DFT results

r²SCAN run on orthorhombic Fe₃Al₂ (Fdd2) (remark: doubtful: the average over energy may be far from the value at the Fermi level itself, and can even change the other way) finished: density of electronic states g(E) within roughly 0.2 eV on either side of the Fermi level = 0.520 states/eV per atom
r²SCAN run on orthorhombic Sn₃Si₂C₃ (Fmm2), using the Ge₃Si₂C₃ cell parameters finished: density of electronic states g(E) within roughly 0.2 eV on either side of the Fermi level = 0.073 states/eV per atom